Computed values

crystal & symmetry & functional & remark & total magnetic moment per atom [μB/atom] \\
\hline
BaPd₈P & Fm3̄m, no. 225 & DFT (r2SCAN) & the magnetic order is undecided & 0.1 \\
BaTa₂O₆ & Pbam, no. 55 & DFT (r2SCAN) & - & 0.0 \\
BiSI & Pmmn, no. 59 & r²SCAN+D4 & - & 0.0 \\
Sr2AuTaO6 & I4/m & DFT (r2SCAN) & - & 0.0 \\
GaAlO₃ & R3c, no. 161 & DFT (r2SCAN) & - & 0.0 \\
Rb₂UTiO₆ & R3m, no. 160 & DFT (r2SCAN) & - & 0.0 \\
Na₃Ba₃Bi₂Sb & P6̄2m, no. 189 & r²SCAN+rVV10 & - & 0.0 \\
Ir₂As & Fm3̄m, no. 225 & DFT (r2SCAN) & - & 0.0 \\
Sc₃Ru₃BAs₂ & P6̄2m, no. 189 & DFT (r2SCAN) & - & 0.0 \\
Ti₂PbC MAX phase & - & r²SCAN+rVV10 & - & 0.0 \\
Pb₃InS₃Br & R3m, no. 160 & r²SCAN+rVV10 & - & 0.0 \\
Ba₃AsN & P6₃/mmc, no. 194 & hybrid DFT (HSE06) & - & 0.0 \\
Sr₃SnS₄ & Cmc2₁, no. 36 & DFT (r2SCAN) & - & 0.0 \\
LuYCu₂S₄ & P3m1, no. 156 & DFT (r2SCAN) & - & 0.0 \\
TaBeAl₃C₄ & P3̄m1, no. 164 & DFT (r2SCAN) & - & 0.0 \\
Li2ThN2 & P-3m1 & hybrid DFT (HSE06) & - & 0.0 \\
rhombohedral BiI₃ & - & DFT (r2SCAN) & - & 0.0 \\
PdAl₂ & Fm3̄m, no. 225 & DFT-PBE & - & 0.0 \\
Na3BH4 & I-4m2 & DFT (r2SCAN) & - & 0.0 \\
CaTiOF₄ & Cc, no. 9 & DFT-PBEsol & - & 0.0 \\
YAu₃F₆ & P3̄1m, no. 162 & DFT (r2SCAN) & - & 0.0 \\
TiNbAu & P4/nmm, no. 129 & DFT (r2SCAN) & - & 0.0 \\
RaAg₂Tl & C2/m, no. 12 & DFT (r2SCAN) & - & 0.0 \\
LaRu3Si2 & P6/mmm & DFT (r2SCAN) & - & 0.0 \\
ZrSiSb & P4/nmm & r²SCAN+rVV10 & - & 0.0 \\
Rb₃NaV₂O₇ & C2/m, no. 12 & DFT (r2SCAN) & - & 0.0 \\
Fe₂CoRh & Fm3̄m, no. 225 & DFT-PBE & - & 2.2 \\
LiZnI₆Br & P1, no. 1 & DFT (r2SCAN) & - & 0.0 \\
LiBaCl3 & Imma & DFT (r2SCAN) & - & 0.0 \\
KLa₂CuSeS₃ & Cmcm, no. 63 & DFT (r2SCAN) & - & 0.0 \\
CsPd₃B & P6/mmm, no. 191 & DFT (r2SCAN) & - & 0.0 \\
Cu₃Ga₇S₁₂ & P4̄, no. 81 & HSE06+D3 & - & 0.0 \\